r2SCAN+rVV10 gives rearranged bare monoclinic ZrO₂(001) after adsorption of 2.8 HF/nm² (surface unit cell of 1.07 nm²) (remark: a rebuilt layer, which a real surface needn't reach; from a provisional projection) a mean ICOHP of the intact O–Zr back bonds before modification, for surface O bonded to 1 H of the added atoms of -6.56 eV and a bond-averaged ICOHP for intact back bonds from surface O with 1 added H to neighboring Zr, after modification of -3.82 eV.